DFT results

optB88-vdW//rev-vdW-DF2 predicts that CH₃CO* dissociation into CH₃* and CO* on Ir(100) (remark: not checked against measurements) has a reaction energy E_rxn, non-interacting separate adsorbates of -0.42 eV.

r2SCAN+rVV10//rev-vdW-DF2 gives the reaction ZrCl4* + Al* → ZrCl3* + AlCl* on Al-terminated D023-ZrAl3(110) (remark: this method puts whole depositions too far uphill) a reaction energy E_rxn, non-interacting separate adsorbates of 0.84 eV.

r2SCAN+rVV10//rev-vdW-DF2 gives HCOOH* + Cl* → HCOO* + HCl* on Ru(0001) (5.9 Cl/nm² precoverage) (1.02 nm² surface supercell) (remark: not checked against measurements) a reaction energy E_rxn, non-interacting separate adsorbates of 0.28 eV.

r2SCAN+rVV10//rev-vdW-DF2 gives HCOOH* + Br* → HCOO* + HBr* on Mo(321) (6.3 Br/nm² precoverage) (1.11 nm² surface supercell) (remark: not checked against measurements) a reaction energy E_rxn, non-interacting separate adsorbates of 1.25 eV.

optB88-vdW//rev-vdW-DF2 gives N–O bond scission of NO* to N* + O* over the Si/Ti termination of Ti₅Si₃(0001) (remark: not checked against measurements; the program warned about an electronic state; an adsorbed atom has sunk below the surface) a reaction energy E_rxn, non-interacting separate adsorbates of -6.61 eV.

rev-vdW-DF2 on r2SCAN+rVV10 geometries predicts that the reaction Al-N + H2 → Al-H + H-N of one molecule with one Al-N bond in vitreous Al₃O₃N (at one bond of length 1.92 Å chosen for a low saddle-point energy, nearest neighbours 1 O and 3 N for the attacked Al and 4 Al for the leaving N (at 101°, 106° and 133° relative to the bond)) (remark: the same calculation in r2SCAN+rVV10 missed its lab check on reaction energies; a learned potential made the glass; other bonds change too; the search is unsure in glasses with a metal) has an energy change on reaction, starting from the free gas and the gas-free glass (negative when favoured) of 0.60 eV.

rev-vdW-DF2 on r2SCAN+rVV10 geometries predicts that the reaction Si-CH3 + H2S → Si-SH + CH4 of one molecule with one Si-CH3 bond in low-k organosilicate glass (SiCOH) with a 1:1 CH3:Si ratio (Si₂₂C₂₂O₃₃H₆₆ supercell) (typical bond of 1.84 Å, Si under attack with bonds to O at 1.63, 1.63, 1.63 Å and to C at 1.84 Å, leaving C bonded to 3 H and 1 Si, making 111°, 111° and 111° with the bond) (remark: the same calculation in r2SCAN+rVV10 missed its lab check on reaction energies; the glass is a bond-switching model) has an energy of reaction (referenced to the free gas and pristine glass, with the byproduct desorbed to the gas phase, negative when favorable) of -0.64 eV.

RPBE//r2SCAN+rVV10 predicts that the reaction N-H* + N-Zr(NMe2)3* → (N)2Zr(NMe2)2* + HNMe2 (later ligand exchange; following N-H* + Zr(NMe2)4 → N-Zr(NMe2)3* + HNMe2; the grafted Zr is bonded to one NH and one NH2 of the surface) on β-Si₃N₄(0001) with NH₂ at 6.0 × 10¹⁴ cm⁻² and NH at 6.0 × 10¹⁴ cm⁻² (1.50 nm² surface cell) (remark: not checked against measurements; may be largely strain) has an energy of the separated products relative to the initial state of -0.18 eV, an energy change to the adsorbed products, before desorption of 0.09 eV and an energy of desorption of the volatile reaction product of -0.27 eV.

r2SCAN+rVV10 gives the reaction Hf-O + NH3 → Hf-NH2 + H-O of one molecule with one Hf-O bond in vitreous Hf₂Si₂O₅N₂ (one bond selected for low E_TS, r = 2.02 Å, CN(attacked Hf) = 6 O, CN(leaving O) = 2 Hf, θ(Hf–O–Hf) = 104°) (remark: this method missed its lab check on reaction energies; a learned potential made the glass; other bonds change too; the search is unsure in glasses with a metal; includes a lasting rearrangement of the glass) an energy change on reaction, starting from the free gas and the gas-free glass (negative when favoured) of -1.05 eV.

r2SCAN+rVV10//rev-vdW-DF2 predicts that the reaction Al(iPr-amd)I* → AlI* + iPr-amd* on Al-terminated NiAl(100) (iPr-amd: N,N'-diisopropylacetamidinate) (remark: this method puts whole depositions too far uphill) has a reaction energy E_rxn, non-interacting separate adsorbates of -0.37 eV.

rev-vdW-DF2 predicts that the dissociation of adsorbed CH₃NH₂ to adsorbed CH₃ and NH₂ on Sc/Si-terminated ScSi(010) (c < a < b setting) (remark: not checked against measurements) has a reaction energy E_rxn, non-interacting separate adsorbates of -1.12 eV.

rev-vdW-DF2//r2SCAN+rVV10 gives the reaction O-H* + BH3 → O-BH2* + H2 (first ligand exchange) on hydroxylated m-HfO₂(1̄11) surface with 2.3 nm⁻² terminal and 2.3 nm⁻² bridging OH (1.31 nm² surface cell) (remark: not checked against measurements; other bonds change too) an E_rxn (non-interacting reactants to non-interacting products) of -2.19 eV, a ΔE_rxn from separated reactants to products still adsorbed on the surface of -2.34 eV and an energy of desorption of the volatile reaction product of 0.15 eV.

RPBE//rev-vdW-DF2 gives the reaction NiI* → Ni* + I* on Ni/Si-terminated NiSi(010) (axes b < a < c) (remark: this method puts whole depositions too far uphill) a reaction energy E_rxn, non-interacting separate adsorbates of 0.21 eV.

optB88-vdW//rev-vdW-DF2 predicts that surface decomposition of AlF₂I* to AlF₂* + I* on the Al termination of Ni₂Al₃(101̄1) (remark: this method puts whole depositions too far uphill) has a reaction energy E_rxn, non-interacting separate adsorbates of 0.06 eV.

optB88-vdW//rev-vdW-DF2 gives the reaction AlH₂(CH₃)* → AlH₂* + CH₃* on Al/Cu-terminated θ-CuAl₂(101) (remark: this method puts whole depositions too far uphill) a reaction energy E_rxn, non-interacting separate adsorbates of 0.27 eV.

HSE06-D3(BJ)//r2SCAN+rVV10 predicts that the reaction Ga(CH3)2* → GaCH3* + CH3* (decomposition of an adsorbed fragment; the group's CH3 moves to a surface Al atom that is three or more bonds from its site, and its Ga atom bonds to a surface N atom that is two bonds from its site) at two bonded surface atoms (Al-H and N-Ga(CH3)2) on otherwise clean AlN(101̄0) surface (surface cell area 1.23 nm²) (remark: not checked against measurements) has an energy change of the reaction of -0.02 eV and a reaction energy to the product at the most stable site found of -0.22 eV.